Calculations on rock-salt YbSe (Fm-3m) with r2SCAN+rVV10 yield a R(450 nm) of 16 %, a R(550 nm) of 15 %, a R(633 nm) of 20 % and a R(650 nm) of 21 %.
Calculations on W10Si3B3 (Fmm2) with r2SCAN meta-GGA yield a R(450 nm) of 51 %, a R(550 nm) of 62 %, a R(633 nm) of 70 % and a R(650 nm) of 70 %.